First-principles data

| Compound | Symmetry | Case | Functional | Remark | Work function [eV] |
|---|---|---|---|---|---|
| Zr3C2S | P63/mmc | (0001) surface, ending in half a plane of S over Zr | DFT-r2SCAN | - | 5.02 |
| NbSn2 | Fddd | (010) surface, ending in half a plane of Nb2Sn2 over Sn | DFT-r2SCAN | - | 4.13 |
| ErNi4B | P6/mmm | (10-11) surface, ending in Er over Ni | DFT-r2SCAN | - | 3.36 |
| YbMn4Al8 | I4/mmm | (101) surface, ending in YbMn2Al2 over Al | DFT-r2SCAN | - | 3.85 |
| BaGaInMg2 | I4mm | (001) facet, a half-occupied layer of Ba termination above In | DFT-r2SCAN | - | 2.37 |
| B9MgN | R-3m | (01-12) facet, 4 B termination above 2 B | DFT-r2SCAN | - | 5.65 |
| CaF11Pd2 | I4/mcm | (100) facet, a half-occupied layer of CaF termination above 2 F | DFT-r2SCAN | The work function lies outside the usual range, so it may be wrong | 9.35 |
| NO2Zr6 | Pnnm | (011) facet, Zr2O termination above Zr2N | DFT-r2SCAN | - | 3.01 |